First-principles data

Within r²SCAN+rVV10, Cu3Al (Pmmn) is found to have an electronic density of states near the Fermi level (within about 0.4 eV) of 0.302 states/eV per atom.

Within WC, TiHfGe2Si2 (F222) is found to have an electronic density of states near the Fermi level (within about 0.4 eV) of 0.342 states/eV per atom.